Q: What does r²SCAN give for ZrHf2Mg2 (I4/mmm)?
A: The electric field gradient (EFG) Vzz at magnesium nuclei is -0.05 ×10²¹ V/m², the EFG asymmetry parameter η at the Mg site is 0.00, the Mg NQCC (absolute value) is 0.242 MHz, the max. NQR freq. (Mg) is 0.073 MHz, the electric field gradient (EFG) Vzz at hafnium nuclei is 8.58 ×10²¹ V/m² and the EFG asymmetry parameter η at the Hf site is 0.00.